DFT results

When calcium yttrium manganese germanide (CaYMnGe2) (Cmcm) is calculated with DFT (r2SCAN), the energy advantage of parallel spin alignment over the best alternative arrangement is -338 meV per magnetic atom.
We ran r2SCAN+U on sodium lithium nickel oxide (Na2LiNi3O8) (Pm) and found that its heat of formation is -1.14 eV per atom.
We ran DFT (r2SCAN) on sodium calcium platinum phosphide (NaCaPt2P2) (Pmc21) and found that its volume per atom is 19.6 Å³ per atom.
We ran DFT (r2SCAN) on BaNa2Si2O6 (P21) and found that its volumetric mass density is 3.60 g cm⁻³, its energy relative to the most stable decomposition products is 8 meV atom⁻¹ and its cohesive energy of the solid is 5.64 eV per atom.
We ran HSE06+D3 on RbPd3O6 (Cm) and found that its magnetic moment per atom is 0.00 μB/atom.
When HgBaBO3 (C2/m) is calculated with DFT (r2SCAN), the volume per atom is 18.2 Å³ per atom.
When KFe3O5 (R32) is calculated with r2SCAN+U, the volume per atom is 11.7 Å³ per atom.
We ran DFT (r2SCAN) on D022 Al3Nb and found that its magnetic moment per atom is 0.00 μB/atom.